Calculated properties

Within HISS, an O3≡Ge• dangling bond near the GeO₂/Ge(110) interface (2.0 Å into the amorphous GeO2 from interface 2, total charge 0, reaction: Ge• + H2 → Ge-H + H) (remark: one path at one site in one model; not checked against measurements) is found to have an Ea (forward) of 1.03 eV, a reverse reaction barrier of 0.09 eV and a reaction energy ΔEr (EFS − EIS) of 0.94 eV.
Within HSE06, Tc on Zr's site in monoclinic ZrO2 (space group P21/c) (charge +1, spin 1, about C1 symmetry) is found to have a summed spin population Σρ(O) of 0.36 electrons, a summed spin population Σρ(Tc) of 1.61 electrons and a summed spin population Σρ(Zr) of 0.03 electrons.